Calculated properties

Task: estimate the MACE-MPA-0 (machine-learned potential) result for the neutral Sb vacancy (V_Sb) (4-fold site) in tetragonal CuAgBaSb2 (#129) (30-atom cell, from the pure elements).
Answer: E_form 0.8 eV

Q: What does r2SCAN give for the (010) surface of Sc2Fe2CSn2 (C2/m) (6.7 Å film)?
A: The density of electronic states g(E) within roughly 0.2 eV on either side of the Fermi level is 0.541 states/eV per atom, the spin polarization near the Fermi level is -20.69 % and the highest spin magnetic moment among all atomic sites is 2.542 μB.

Q: What does LAK give for monoclinic Rb2TeBr2Cl2I2 (#12) (remark: doubtful: it includes the strain energy of another functional's geometry)?
A: The formation energy referenced to the I4/m phases of Rb2TeBr4I2 and Rb2TeCl4I2 is -0.065 meV/atom.

Q: What does r2SCAN give for a tetragonal NiCaCN(100) slab (#129) (6.8 Å film)?
A: The surface energy per unit area is 1.5 J m-2.

Task: estimate the PBEsol result for Pd-site Pt (Pt_Pd) in delafossite CoPdO2 (14.3% Pt).
Answer: density of electronic states g(E) within roughly 0.4 eV on either side of the Fermi level 0.308 states/eV per atom

Task: estimate the r2SCAN result for monoclinic AgCuCs4As2 (#12).
Answer: ΔEf -0.5 eV per atom

Task: estimate the PBEsol result for a tetragonal In2Ti5Sb(100) slab (#139) (4.1 Å film).
Answer: surface energy per unit area 1.5 J m-2

Q: What does HSE06 give for Tl-site Mg (Mg_Tl) (site 1 of 2) in orthorhombic Tl3FrI4 (#65) (1 in 12) (remark: doubtful: this method may have relaxed the cell to another structure than the given one)?
A: The theoretical largest energy gap near the Fermi level is 3.159 eV.